DFT results

layer of silicon 20 nm thick, doped with 7.5×10²⁰ cm⁻³ phosphorus on a substrate with 1×10¹⁸ cm⁻³ boron and held at 1250 °C for 0.0054 s with the interstitial concentration scaled by a factor of 0.68; VASP (r²SCAN) with the Fermi model; amount of drive-in 15.8 nm; sheet resistance R<sub>s</sub> 183 Ω/sq; profile abruptness at X<sub>j</sub> 1.33 nm/decade; surface active concentration C<sub>act</sub> 33.0 10¹⁹ cm⁻³
20 nm As-doped Si layer (1×10²¹ cm⁻³) on a substrate doped with B (1×10¹⁸ cm⁻³) after annealing at 1250 °C for 0.01 s with the interstitial concentration scaled by a factor of 10; our DFT code (PBEsol); amount of drive-in 8.02 nm; sheet resistance R<sub>s</sub> 221 Ω/sq; profile abruptness at X<sub>j</sub> 0.918 nm/decade; surface active concentration C<sub>act</sub> 30.6 10¹⁹ cm⁻³